First-principles data

PET-MAD-S 1.6+D3(BJ) (machine-learned potential) gives an isolated sheet of BiSbSeTe<sub>2</sub> (#160) (2-layer-thick film) a cleavage energy of 0.4 J/m2.

PBE+U gives CoF<sub>3</sub>(10-10) (#167) (5.9 Å thick layer) (remark: not the ground state) an ionization energy of 8.6 eV.

GGA-PBE predicts that MnMgS<sub>2</sub>(010) (#8) (5.5 Å thick layer) (remark: not the ground state) has a mean distance to the nearest neighbour of 2.399 Å, a distance between the film's outermost nuclei of 4.103 Å and a shortest distance between two atoms of 2.324 Å.

PBEsol+D3(BJ) gives O substituting for N in B2NAs (C2/m) (under +3% of biaxial strain in the (010) plane (on the ordered crystal's own axes), 25% O) (remark: doubtful: the k-mesh, or the interpolation on it, may be too coarse) a density of states within about 0.4 eV of the Fermi level of 0.109 states/eV per atom.

GGA-PBE predicts that WNb(001) (#11) (5.3 Å thick layer) has a surface energy of 2.7 J/m2.

r²SCAN gives the neutral v<sub>Nb</sub> defect in Nb<sub>2</sub>Hf<sub>3</sub>CN<sub>4</sub> (#166) (40-atom supercell, elemental reference states) (remark: doubtful: it includes the strain energy of another functional's geometry) a defect formation energy of 1.7 eV.

r²SCAN gives the neutral v<sub>Al</sub> defect in AlIn<sub>2</sub>Sb<sub>3</sub> (#156) (24-site supercell) a mean outward shift of the defect site's first shell of neighbours of -0.235 Å and a largest shift of a host atom of 0.580 Å.

PET-OMAD-S (machine-learned potential) predicts that Si substituting for C (site 2 of 3) in Zr8C3N5 (Cm) (1 in 9) has a substitution energy of 3.1 eV.

GGA-PBE predicts that the Ti<sub>Y</sub> defect in YC<sub>2</sub> (#71) (1-in-8 doping, with +1% equibiaxial strain parallel to (100)) has a substitution energy of 2.0 eV.

PBE+D3(BJ) gives an isolated sheet of Janus SnSSe (5-layer-thick film) a mean distance to the nearest neighbour of 2.639 Å, a height between the outermost atoms of 26.84 Å and a mean spacing of the layers of 5.942 Å.

DFT-LDA gives the C<sub>N</sub> defect in Ga<sub>2</sub>NP (#115) (on 1 of 8 sublattice sites) a substitution energy of 2.4 eV.

RPBE gives the neutral Nb<sub>i</sub> defect in Nb<sub>2</sub>PbBaO<sub>6</sub> (#123) (30-site supercell) a density of states within about 0.4 eV of the Fermi level of 0.324 states/eV per atom.

rev-vdW-DF2 predicts that an isolated sheet of MoW<sub>2</sub>S<sub>3</sub>Se<sub>3</sub> (#8) (2-layer-thick film) has a hole mass (harmonic mean over directions) of 1.211 m_e.

DFT-LDA predicts that B20 MnSi(001) (8.9 Å thick layer) has a net moment of 0.7 μB/atom.

r²SCAN predicts that ordered NbAs<sub>1.5</sub>P<sub>0.5</sub>(010) (#8) (6.7 Å thick layer) (remark: doubtful) has a work function of 4.6 eV.

GGA-PBEsol gives a (001) film of ZrO2 (about 8 Å thick) a calculated band gap of 3.9 eV.

DFT-LDA predicts that a sheet of Sb4S3SeTe2 (Pm) (3 layers) (remark: doubtful) has an electron affinity of 4.7 eV.

r²SCAN+rVV10 gives Co<sub>3</sub>Si<sub>2</sub>(11-20) (#187) (3.8 Å thick layer) (remark: doubtful) a work function of 5.0 eV.

r²SCAN+SOC gives a (10-11) film of ThCu2 (about 10 Å thick, with Zn for the outermost Cu) a calculated band gap of 0.0 eV.

EAM (force field) gives PtCo<sub>2</sub>Fe(110) (#47) (6.3 Å thick layer) a surface energy of 2.2 J/m2.

PBE0@PBE predicts that α-quartz GeO<sub>2</sub>(0001) (#152) (7.7 Å thick layer) has an ionization energy of 10.0 eV.

r²SCAN+D3(BJ) predicts that an isolated sheet of ordered W<sub>0.5</sub>Mo<sub>0.5</sub>Se<sub>2</sub> (#51) (1 layer thick) has an ionization energy of 5.4 eV.

GGA-PBE predicts that potassium hexafluorotitanate(IV) (K2TiF6) (P-3m1) has a calculated widest gap near the Fermi level of 4.925 eV and a calculated gap between filled and empty levels of 4.925 eV.

MEAM (force field) gives CoFe<sub>2</sub>Mn<sub>2</sub> (#8) (remark: without LO-TO splitting) a top optical phonon of 264 cm-1.

rev-vdW-DF2 gives the Sb<sub>Te</sub> defect (site 3 of 4) in MoSeTe (#6) (doped with 12.5% antimony) a density of states within about 0.4 eV of the Fermi level of 0.409 states/eV per atom.

GGA-PBEsol predicts that WTi<sub>2</sub>Ge<sub>6</sub>(001) (#21) (20.1 Å thick layer) has a work function of 4.0 eV.

GGA-PBE predicts that rock salt ZrC(001) (#225) (7.1 Å thick layer) has a work function of 3.8 eV. In the lab, ZrC (Fm-3m) shows a work function of 3.8 eV.

PBE0 predicts that Si has a calculated band gap of 1.9 eV. Experimentally, it has a band gap of 1.12 eV (adamantine, 300 K).

GGA-PBE predicts that WVS4 (P-6m2) has a density of states within about 0.4 eV of the Fermi level of 0.302 states/eV per atom, a spin polarisation near the Fermi level of -18.67 % and a largest spin moment on one atom of 0.633 μB.

r²SCAN predicts that ordered TaAs<sub>0.5</sub>P<sub>0.5</sub>(010) (#44) (6.7 Å thick layer) (remark: doubtful: it includes the strain energy of another functional's geometry) has a surface energy of 2.6 J/m2.

GGA-PBEsol predicts that the neutral Si<sub>i</sub> defect in GeSi<sub>5</sub> (#44) (30-atom supercell, Si-rich conditions) has a defect formation energy of 3.3 eV.

DFT-LDA gives the In<sub>Ge</sub> defect (next to 4 Ge) in Ge<sub>3</sub>C (#156) (on 1 of 27 sublattice sites) a density of states within about 0.4 eV of the Fermi level of 0.231 states/eV per atom.